formula; space group; functional; remark; magnetic moment per atom [Bohr magnetons per atom]
Cu2SiO4; I-42m, No. 121; r2SCAN; not the ground state; 0.29
Ca2Mn2O5; Pbam; r2SCAN; not the ground state; 0.89
GdFeCo3B; P6/mmm, No. 191; PBE+U; -; 0.41
Ag2Mn3VO8; R-3m, No. 166; PBEsol; -; 0.73